Calculated properties

Q: What does DFT-r2SCAN give for one impact of a neutral 15 eV Ar atom on bare amorphous InGaZnO4 (normal impact, aimed 0.1 Å from the top In atom, perpendicular distances of the path 1.69 Å to O level with the top and 0.10 Å to In 1.2 Å below the top, slab temperature 0 K) (remark: not checked against measurements; one trajectory, not a mean; a learned potential made the glass)?
A: The net impact-induced energy change after slab relaxation, counting departed species at rest and taking the unimpacted slab plus free projectile as zero is 0.81 eV.

Q: What does RPBE on r2SCAN geometries give for one impact of a neutral 50 eV Ar atom on Si(100)-(2×1), with one F on each dimer atom (incident along the normal, aimed at a point 0.1 Å from the highest Si atom, on a line that passes 0.59 Å from F 1.5 Å above the top and 0.10 Å from Si at the top, slab at 0 K) (remark: not checked against measurements; one trajectory, not a mean)?
A: The net impact-induced energy change after slab relaxation, counting departed species at rest and taking the unimpacted slab plus free projectile as zero is 3.75 eV.

Q: What does RPBE on r2SCAN geometries give for one impact of a neutral 50 eV Ar atom on clean α-quartz SiO2(0001) closed with siloxane bridges (0 K slab, normal-incidence trajectory whose line lies 1.66 Å from one O at the top and 1.59 Å from another O 0.2 Å under the top) (remark: not checked against measurements; a longer run might end differently; one trajectory, not a mean)?
A: The net energy change after the Ar impact: relaxed slab with the Ar plus whatever left it at rest, minus pristine slab plus free Ar is 3.03 eV.

Task: estimate the PBEsol on r2SCAN geometries result for one impact of a neutral 5 eV F atom on free monolayer of h-BN (incident along the normal, on a line that passes 0.71 Å from B at the top and 0.73 Å from N at the top, slab at 0 K) (remark: not checked against measurements; one trajectory, not a mean).
Answer: net energy change after the F impact: relaxed slab with the F plus whatever left it at rest, minus pristine slab plus free F -2.07 eV

Task: estimate the DFT-r2SCAN result for one impact of a neutral 50 eV Ar atom on β-Si3N4(0001) with 6.0 OH and 6.0 NH per nm² (incident along the normal, aimed at a point 0.1 Å from the highest Si atom, on a line that passes 0.96 Å from O 1.2 Å above the top and 1.84 Å from H 1.1 Å above the top, slab at 0 K) (remark: not checked against measurements; one trajectory, not a mean).
Answer: net impact-induced energy change after slab relaxation, counting departed species at rest and taking the unimpacted slab plus free projectile as zero 4.17 eV

Q: What does r2SCAN+rVV10 on r2SCAN geometries give for one impact of a neutral 25 eV Ar atom on molybdenum (110) with 0.5 monolayer of adsorbed oxygen in threefold hollow sites, forming a (2×1) superstructure (θ = 0°, impact point 0.1 Å from the topmost atom, O, trajectory 0.10 Å from O sitting 1.1 Å above the top and 1.65 Å from top-level Mo, T = 0 K) (remark: not checked against measurements; one trajectory, not a mean)?
A: The net impact-induced energy change after slab relaxation, counting departed species at rest and taking the unimpacted slab plus free projectile as zero is 0.45 eV.

Q: What does RPBE on r2SCAN geometries give for one impact of a neutral 25 eV He atom on pristine monoclinic HfO2(-111) (impacting along the normal, with in-plane distances of 0.80 Å from O (1.2 Å below the surface top) and 1.59 Å from Hf (1.2 Å below the surface top), at 0 K) (remark: not checked against measurements; one trajectory, not a mean)?
A: The net energy change after the He impact: relaxed slab with the He plus whatever left it at rest, minus pristine slab plus free He is 1.31 eV.